Calculated properties

- Hhfac adsorbed on Cu(111), Hhfac: hexafluoroacetylacetone (enol): rev-vdW-DF2 longest O-C bond length within the adsorbate 1.31 Å, longest C-C bond length within the adsorbate 1.55 Å, longest C-F bond length within the adsorbate 1.36 Å